DFT results

non-crystalline InGaZnO4, O atom (bonded to 4 Zn; 2.61 Å from the defect) at an O vacancy holding one H (charge +1; as H on metal; the missing O was bonded to 1 In, 1 Ga and 2 Zn; nearest metals Ga at 2.0 Å, Zn at 2.2 Å, Zn at 2.4 Å, In at 3.0 Å and Ga at 3.1 Å)
functional: r2SCAN
remark: such values missed their lab check; a learned potential made the glass; the sign means little, as η is near 1
oxygen-17 quadrupolar coupling C_Q: 1.60 MHz
asymmetry η_Q of the quadrupole coupling tensor: 0.90

quartz (SiO2) (#154), carbon–copper defect pair (C_O–Cu_i), charge 0, spin 1/2, about C1 symmetry, nucleus: O with 2 Si at 1.60 to 1.63 Å, 2.77 Å from the atom with the most spin
functional: DD-PBE0 on HSE06 geometries
¹⁷O isotropic hyperfine coupling constant: -17.0 MHz
axial component of the ¹⁷O hyperfine tensor, (A∥ − A_iso)/2: -3.56 MHz
eQV_zz/h at the ¹⁷O nucleus: -5.13 MHz
net spin within the atom's Voronoi cell: 0.023 electrons